Computed values

Compound; Space group; Theory; Result
Cr3Fe3Ga2B; P-62m; r2SCAN; E_form 0.03 eV/atom
NiZrSnO6; P21/c; r2SCAN+U+rVV10; "density 5.89 g/cc; energy above the convex hull of competing phases 95 meV/atom; DOS(E_F) 0.12 per eV per atom"
Ag5Ge4; Pmma; the learned potential PET-MAD, at its own relaxed structure and not DFT's; "equilibrium volume predicted by a machine-learned interatomic potential 19.66 Å3/atom; formation energy from a machine learning potential at its own optimized geometries 0.136 eV/atom; machine-learned force field energy above the hull of competing phases at MLFF-optimised geometries 136 meV/atom"
strontium zirconium niobium nitride SrZr₂NbN₅; No. 62; r2SCAN; magnetization M 0.00 μ_B/atom